With r2SCAN ΔSCF, we obtain for a Ti atom (bonded to 1 F at 1.92 Å and 5 N at 2.08 to 2.17 Å; bonded to the added F; in the electrode's outer plane) at F on O's site (1.9 Å into the amorphous HfO2 from the electrode's outer plane) in a stack of amorphous HfO2 between TiN(001) electrodes with 5.2 more O per nm² (remark: atoms' shifts narrowly missed their lab check; one small model of the interface; the stack has a lower, rebuilt form) a Ti 2p chemical shift relative to the same atom in the absence of the defect of 0.05 eV.